First-principles data

Compound, Space group, System, Functional, Remark, Density of electronic states g(E) within roughly 0.4 eV on either side of the Fermi level [states/eV per atom]
Y4PtGa3, "P1, #1", -, rev-vdW-DF2, -, 0.807
HfZrGe2, "R-3m, #166", "neutral vacant Hf site, calculated in a cell of 52 atoms", r2SCAN+D3(BJ)-ATM, -, 0.298
NaCl-type gallium telluride, -, "Fe at the Ga position, 1 out of 27", DFT (r2SCAN), doubtful, 0.376
W7Mo5, "Cmmm, #65", "neutral Mo-on-W antisite defect (site 2 of 3), calculated in a cell of 24 atoms", hybrid DFT (HSE06), -, 0.408